Simulation summary

With r2SCAN, we obtain for Hf₂AlC (R3̄m, rhombohedral) a lowest optical phonon frequency at Γ (imaginary shown as negative) of 132.7 cm⁻¹.
Calculations on Ba2SrS3 (P-3m1) with PBEsol yield a lowest optical phonon frequency at Γ (imaginary shown as negative) of 67.44 cm⁻¹, an orientationally averaged electronic relative permittivity εr,∞ of 5.011, a static refractive index n(0) averaged over directions of 2.239 and a birefringence Δn (ne − no) of 0.006.